Simulation summary

crystal & system & theory & remark & log k (base 10, k in s⁻¹) for the surface reaction from the adsorbed state at 250 °C \\
\hline
a-HfO$_{2}$ (6.7 OH/nm²) & reaction O-[C3H9Si]* + LaCp3 → O-La(C5H5)2* + [C3H9Si]C5H5 (LaCp3 = tris(cyclopentadienyl)lanthanum) at a full inhibitor layer of (dimethylamino)trimethylsilane (bound by SiMe3(NMe2) + H* → SiC3H9* + C2H7N; 2.5 per nm²), less one molecule per cell,, 1.19 nm² surface unit cell, gas-phase pressure of 10 Pa & transition-state theory on rev-vdW-DF2//r²SCAN+rVV10 & not checked against measurements; a spectator ligand has slipped on or left its metal; one patch of a glass that a learned potential made; with estimated vibrations & -11.4 \\